Crystal  Symmetry  Case  Functional  Remark  Result
W2Rh3Zn  P4/mmm  (110) surface, 7.8 Å film  DFT-r2SCAN  -  mean nearest-neighbor separation 2.598 Å; distance between the top and bottom atomic planes of the slab 6.311 Å; shortest interatomic contact 2.531 Å
(010) GdRu₂B₂ surface  Fddd  6.7 Å thick  PBEsol+SOC  -  DOS within ~0.2 eV of E_F 0.756 states/eV per atom; largest local spin magnetic moment μ_spin 6.731 Bohr magnetons; highest atom-resolved orbital moment m_L in absolute value 0.102 Bohr magnetons
La₆IrP₂Se₃  P1̄  substitutional Te on the Se site (Te_Se) (site 2 of 2), sublattice concentration 1/9  DFT-HSE06  -  DOS within ~0.4 eV of E_F 0.433 states/eV per atom
Hf₄CrN₅  R3̄m  neutral Cr vacancy (V_Cr), 40-atom simulation cell  DFT-HSE06  -  largest local spin magnetic moment μ_spin 2.403 Bohr magnetons
(100) Nb₅SiAs₂ surface  I4/mcm  10.0 Å thick  optB88-vdW  doubtful: it includes the strain energy of another functional's geometry  surface energy per unit area 2.0 J m-2
rock salt ZrN  Fm3̄m  substitutional Lu on the Zr site (Lu_Zr), sublattice concentration 1/27  rev-vdW-DF2  -  DOS within ~0.4 eV of E_F 0.309 states/eV per atom
NbMoSe₂Te₂  P6̄m2  substitutional Sb on the Nb site (Sb_Nb), sublattice concentration 1/4  r²SCAN+rVV10  -  unit-cell edge length a 3.568 Å; unit-cell edge length c 13.45 Å; average distance from the dopant site to its 6 nearest neighbors 2.778 Å; volume change per atom 3.544 %
ZrCuGe  P4/nmm  -  DFT-PBEsol  -  DOS within ~0.4 eV of E_F 0.397 states/eV per atom